Calculated properties

Formula  System  Functional  Remark  ⁷¹Ga C_Q [MHz]
InGaZnO4 in a low-density amorphous state at 5.24 g/cm³  Ga atom (bonded to 4 O; 3.35 Å from the defect) at interstitial H (charge -1; as H on metal; nearest metals Zn at 1.7 Å, Zn at 1.8 Å, Ga at 3.3 Å, In at 3.5 Å and In at 3.6 Å)  HSE06 on r2SCAN geometries  such values missed their lab check; a learned potential made the glass; usually not the lowest form at this charge; includes a lasting rearrangement of the glass; the sign means little, as η is near 1  15.1